DFT results

Within HSE06, Bi2AcO4Cl in P4/mmm is found to have a calculated E_gap of 2.1 eV.